First-principles data

Within DFT-PBEsol, a neutral La vacancy in LiLaGe2 (Pnma) (32-atom cell, from the pure elements) is found to have a formation energy of 3.69 eV.
Within PET-MAD-S 1.6 (machine-learned potential), a neutral Y vacancy (site 2 of 3) in LaY5As6 (C2/m) (36-atom cell, from the pure elements) is found to have a formation energy of 6.06 eV.
A neutral nitrogen interstitial in triclinic VTi2Ta3C6 (No. 2) (pure-element reservoirs, 24-atom supercell) was studied in MACE-MPA-0 (machine-learned potential), where its formation energy equals 3.04 eV.
A neutral Se-on-S antisite (site 1 of 2) in Y8PtSe3S4 (R-3m) (64-atom cell, from the pure elements) was studied in DFT-PBEsol, where its formation energy equals 0.45 eV.
A neutral Pt vacancy (next to 4 Ni and 8 Pt) in CrPt6Ni (P4/mmm) (32-atom cell, from the pure elements) was studied in DFT-r2SCAN (remark: doubtful: the cells may be in different spin or electronic states, so their differences needn't come from the stated change), where its formation energy equals 1.57 eV.
Within DFT-PBEsol, a neutral Y vacancy in YRhInGa4 (P4/mmm) (28-atom cell, from the pure elements) is found to have a formation energy of 2.91 eV.
A neutral lead monovacancy (site 3 of 4) in triclinic Pb8S4Se3Te (No. 2) (pure-element reservoirs, 32-atom supercell) was studied in r2SCAN+rVV10+SOC (remark: doubtful: it includes the strain energy of another functional's geometry), where its formation energy equals 2.38 eV.
A neutral nitrogen monovacancy (site 1 of 2) in monoclinic B5N2PAs2 (No. 8) (pure-element reservoirs, 30-atom supercell) was studied in DFT-PBEsol, where its formation energy equals 4.31 eV.